DFT results

[r²SCAN] InP (indium monophosphide), Gaᵢ diffusion, +3 charge state: migration barrier in all three dimensions = 1.39 eV
[r²SCAN] Cr2AlC MAX phase (space group P63/mmc), dilute Nb solute (remark: it replaces Cr): solution energy at the solubility limit = 0.97 eV, relaxation volume ΔV_rel = 6.9 Å³ per solute atom
[PBE0] alpha-quartz silicon(IV) oxide, V_{Si}-Hᵢ complex (remark: v_Si–H_i(-1) may not be converged; the host may rearrange around v_Si(-2)): Eb for (V_{Si}–Hᵢ)′ formed from V_{Si}′′ + Hᵢ• (> 0 is attractive) = 4.63 eV
[r²SCAN] hexagonal Al(IO₃)₃ (aluminium iodate) (space group P6₃, hexagonal), (11-20) surface plane, top layer O, then IO, a half layer of O, O, 2 I, a half layer of O, O, O and O: E − E_VBM of occupied surface states = 0.77 eV, directionally averaged tensile surface stress = 0.1 N/m
[r2SCAN+rVV10] luzonite-type In3GaAs4 (space group P-43m), (110) surface, ending in As over 2 In, from the bulk band edges: electron affinity (EA) = 4.78 eV
[r2SCAN with HSE06 band edges] monoclinic Mg₂ZnS₃ (space group Cc, monoclinic), point defect Li_{Zn} (remark: further charges may be stable): (0/−) level relative to the valence band maximum = 1.01 eV, (0/−) level's depth below the conduction band minimum = 3.09 eV
[r²SCAN] orthorhombic Y₃Cu₂ (space group Cmmm, orthorhombic), (110) surface plane, top layer Y, then Cu: specific surface energy = 1.28 J/m2
[r2SCAN+rVV10] rhombohedral Bi₂Sn₃Te₂S₄ (space group R-3m, rhombohedral): computed single-layer band gap = 0.36 eV, computed minimum direct band gap of the monolayer = 0.39 eV, computed energy gap of an isolated layer including spin–orbit effects = 0.08 eV
[r²SCAN] YScCu2As4 (space group P4mm), (001) surface, ending in 2 As over Y: workfunction = 5.60 eV
[r²SCAN] chalcopyrite-type zinc silicon diphosphide, point defect V_{Zn}×, Zn-rich conditions: ΔEf = 3.59 eV
[r2SCAN+rVV10 with HSE06 band edges] monoclinic ScSbSe₃ (space group P2₁/m, monoclinic), point defect Te_{Sb}: (+/0) level relative to the valence band maximum = 0.23 eV, (+/0) level's depth below the conduction band minimum = 0.90 eV, (0/−) level relative to the valence band maximum = 0.29 eV, (0/−) level's depth below the conduction band minimum = 0.84 eV
[r²SCAN] orthorhombic HoPdAs (space group Pnma, orthorhombic), (100) surface plane, top layer Ho, then Pd: specific surface energy = 1.51 J/m2